gaseous NbCl4(OSiMe3), name: tetrachloro(trimethylsiloxo)niobium by ωB97X-D3(BJ) → net atomic charge of niobium in the Hirshfeld scheme 0.82 e, least positive chlorine partial atomic charge (Hirshfeld) -0.22 e, most positive chlorine Hirshfeld atomic charge -0.18 e, trimethylsiloxo ligand Hirshfeld charge -0.02 e